DFT results

* SrCa2O3 [P-3m1]: r²SCAN heat of formation -3.1 eV per atom
* Sc4C2F3 [No. 164]: r²SCAN+rVV10 NN Sc–F separation 2.20 Å, NN Sc–C separation 2.21 Å